When the (100) surface of ScZrTiAl (space group P4/nmm) (6.2 Å film) is calculated with r2SCAN meta-GGA, the surface energy per unit area is 1.65 J/m^2. We ran r2SCAN+rVV10 on the Sr2IrNiO6(100) surface (space group I4/m, #87) (8.2 Å slab) and found that its density of states within about 0.2 eV of the Fermi energy is 0.247 states/eV per atom, its spin polarization near the Fermi level is -4.72 % and its largest local magnetic moment (spin contribution) is 1.615 μB. When a neutral La-on-Ca antisite defect (site 1 of 2) in Ca3LaSn12 (space group P4/mmm, #123) (calculated in a cell of 32 atoms) is calculated with r2SCAN meta-GGA, the density of states within about 0.4 eV of the Fermi energy is 0.441 states/eV per atom. When a neutral W vacancy in NbWS3Se (space group Pm, #6) (calculated in a cell of 36 atoms) is calculated with r2SCAN+D3(BJ)+SOC, the density of states within about 0.4 eV of the Fermi energy is 0.472 states/eV per atom. When the BeCN2(100) surface (space group I-4m2, #119) (11.8 Å slab) is calculated with MGGAC, the electron affinity (EA) is 1.67 eV. We ran DFT-LDA on a neutral Se-on-Pt antisite defect (next to 3 Se and 3 Te) in PtSeTe (space group P-3m1, #164) (calculated in a cell of 36 atoms) and found that its density of states within about 0.4 eV of the Fermi energy is 0.353 states/eV per atom. We ran r2SCAN meta-GGA on a neutral Cu interstitial in Mg4NiCu2 (space group R-3m) (28-atom cell, from the pure elements) and found that its defect formation energy is -0.22 eV. When a thin film exposing the (100) face of Zr2Ge (thickness ≈ 10 Å) is calculated with HISS, the electron work function is 3.74 eV. We ran PET-OMat-S (machine-learned potential) on Eu2MgZnAl6 (space group C222) and found that its formation energy per atom is -0.28 eV per atom. We ran PET-OMat-S (machine-learned potential) on Tl2TeCl4IBr (space group I4, #79) and found that its volume is 35.0 Å3/atom. We ran DFT (PBEsol) on LiNaPb2Br6 (space group R3, #146) and found that its effective mass of electrons is 0.97 m_0. When a neutral Co vacancy (next to 12 Co) in IrCo7 (space group Fm-3m, #225) (calculated in a cell of 32 atoms) is calculated with r2SCAN meta-GGA, the average displacement of first-nearest-neighbor atoms away from the defect site is -0.004 Å and the max. displacement of host atoms is 0.004 Å.